Calculated properties

r2SCAN predicts that an O atom (bonded to 1 In and 3 Zn; to 1 In and 2 Zn without the defect; 2.89 Å from the defect) at an O vacancy (charge +2; the missing O was bonded to 2 In and 2 Zn; nearest metals Zn at 2.1 Å, In at 2.2 Å, In at 2.3 Å, Zn at 2.4 Å and Zn at 3.2 Å) in amorphous InGaZnO_x (In/Ga/Zn molar ratio 5/1/6) (remark: such values missed their lab check; a learned potential made the glass) has a quadrupole coupling C_Q of ¹⁷O of -2.86 MHz and a field-gradient asymmetry η of 0.56.
r2SCAN gives an O atom (bonded to 3 Ga; 3.69 Å from the defect) at an O vacancy holding two H (charge 0; as two H on metals; the missing O was bonded to 1 In, 1 Ga and 1 Zn; nearest metals Zn at 2.1 Å, Ga at 2.2 Å, In at 2.6 Å, Ga at 2.8 Å and Zn at 3.1 Å) in amorphous InGaZnO_x (In/Ga/Zn molar ratio 1/4/1) (remark: such values missed their lab check; a learned potential made the glass) a quadrupole coupling C_Q of ¹⁷O of 4.06 MHz and a field-gradient asymmetry η of 0.71.
HSE06 on r²SCAN geometries predicts that an O atom (bonded to 3 In; 3.11 Å from the defect) at an O vacancy with one H 2.8 Å away (charge -1; as H on metal; the missing O was bonded to 4 In; the metals nearest to the vacant site are In at 1.8 Å, In at 2.1 Å, In at 2.1 Å, In at 2.6 Å and In at 3.7 Å) in In2O3 in the amorphous state (remark: such values missed their lab check; a learned potential made the glass; it may ionize in a larger cell; metals trap two of the electrons, and in HSE06 such forms are almost never as stable as charge +1) has a quadrupole coupling C_Q of ¹⁷O of 6.27 MHz.
HSE06 on r²SCAN geometries predicts that an O atom (bonded to 3 In and 1 Ga; 3.09 Å from the defect) at an O vacancy (charge 0; the missing O was bonded to 1 In and 2 Ga; nearest metals Ga at 1.5 Å, In at 2.1 Å, Ga at 2.1 Å, In at 3.0 Å and In at 3.5 Å) in amorphous In-Ga oxide (In:Ga = 2:1) (remark: such values missed their lab check; a learned potential made the glass) has a quadrupole coupling C_Q of ¹⁷O of 3.72 MHz.